Calculated properties

- Ba2OCl2 (Cmmm): r2SCAN meta-GGA electron effective mass m* 0.61 m₀
- In6Te2Se3S (Cm, No. 8): PET-OMAD-S+D3(BJ) (machine-learned potential) formation energy per atom -0.4 eV per atom
- AgCuIn2 (Pmm2, No. 25): DFT-LDA formation energy per atom 0.1 eV per atom
- LuTaO4 (P-4m2, No. 115): GW (G0W0@PBE) (remark: doubtful: the result may have an error that comes from the set-up or the analysis) computed Eg (direct) 2.303 eV
- zinc-blende Si0.5Ge0.5: DFT-LDA arithmetic mean of the Voigt and Reuss shear moduli 62.53 GPa, E_VRH 151.0 GPa, structural energy difference relative to the Imm2 form 9.47 meV per atom, νH 0.207, HV (empirical estimate) 9.442 GPa
- ordered Hg0.5Zn0.5S0.5Se0.5 (R3m, No. 160): GGA-PBE wavenumber of the lowest-lying optical phonon at the Brillouin zone centre (negative if imaginary) 34.28 cm⁻¹
- ordered Cd0.5Mg0.5GeO3 (R3, No. 146): MACE-MPA-0 (machine-learned potential) c44 53.27 GPa, νH 0.299, longitudinal sound velocity vl (polycrystalline) 6.649 km/s, vt (polycrystal) 3.557 km/s, θD^el 533.4 K
- In2GaAlP4 (P-4m2), -0.5% biaxial strain in the (001) plane: r2SCAN meta-GGA strain along the (001) plane normal 0.516 %
- ordered ZnSe0.5Te0.5 (P3m1, No. 156): GGA-PBEsol B0 56 GPa
- γ-TiCu (P4/nmm, No. 129), external pressure of 16 GPa: r2SCAN meta-GGA DOS near EF (about ±0.2 eV) 0.526 states/eV per atom, Fermi-surface average of vF 4.189 10⁵ m/s
- Mg2TaSb3O12 (Cmm2, No. 35): r2SCAN meta-GGA mh* (harmonic average over directions) 1.609 m₀, arithmetic mean of the Voigt and Reuss shear moduli 104.8 GPa, E_VRH 264.9 GPa, νH 0.265, longitudinal sound velocity vl (polycrystalline) 7.134 km/s
- ordered Si0.75Ge0.25 (P-4m2, No. 115): HSE06+SOC computed Eg (direct) 1.220 eV